Computed values

crystal & case & method & remark & result \\
\hline
NH$_2$/NH-terminated a-Si$_3$N$_4$ (4.3 NH$_2$ nm⁻², 4.3 NH nm⁻²) & surface N atom (bonded to H and 2 Si, and to Ru of the adsorbate; donating an H bond to N; 2.0 Å below the adsorbate-free surface's top heavy atom) beside intact adsorbed RuO4, coverage 0.86 per nm² & HSE06 ΔSCF on r²SCAN+rVV10 geometries & its lab check passed, but had no case like this; one small patch, and a learned potential made the glass; the surface is metastable, as it has a lower form; a bond of the surface opens & nitrogen 1s ionisation energy referred to the adsorbate-free surface's vacuum level after calibration against a single measured line 402.06 eV; nitrogen 1s core-electron binding energy shift (ΔCEBE) from the same level in the substrate 0.99 eV \\
amorphous SiO$_2$ surface with OH at an areal density of 4.1 nm⁻² & N atom (in a molecule with no bond to the surface; bonded to 2 C and Mo; one of 4 alike) of intact adsorbed Mo(NMe2)4, coverage 0.69 per nm² & HSE06 ΔSCF on r²SCAN+rVV10 geometries & its lab check passed, but had no case like this; one small patch, and a learned potential made the glass; the surface is metastable, as it has a lower form; at best metastable, as a reacted form is lower & nitrogen 1s ionisation energy referred to the adsorbate-free surface's vacuum level after calibration against a single measured line 403.69 eV \\